DFT results

PBEsol gives the TlGeSbBr₆(112̄0) surface [P312] (3.6 Å thick) an ionization potential of 6.32 eV.
evGW0@PBEsol gives ScInCrO₆ [Fmm2] a calculated band gap of 4.18 eV.
PBEsol gives the D03 Fe₃Ge(110) surface (6.0 Å thick) a density of states within about 0.2 eV of the Fermi level of 0.989 states/eV per atom and a largest spin moment on one atom of 2.583 μB.
r2SCAN gives Co₅Al₆ [Immm] an energy of formation of -0.50 eV per atom.
HISS gives a neutral missing O atom in americium oxychloride [P4/nmm] (24-site supercell) a net spin moment of the cell of 50 μB and a largest spin moment on one atom of 5.461 μB.
r2SCAN predicts that K substituting for Ca in K2NiF4-type Ca2SiO4 [I4/mmm] (1 in 10) (remark: doubtful: the moment doesn't fit the electron count, so bands are partly filled on this k-mesh) has a net spin moment of the cell of 0.703 μB and a largest spin moment on one atom of 0.056 μB.
PBEsol gives Ru2Co7Cu7 [P3m1] a lattice constant a of 2.532 Å and a lattice constant c of 32.67 Å.
PBEsol+DMFT predicts that the (001) surface of CrRh2Te4 [C2/m] (5.9 Å film) has a largest lasting moment of a d shell in the paramagnet of 2.670 μB and a largest instantaneous moment of a d shell of 3.072 μB.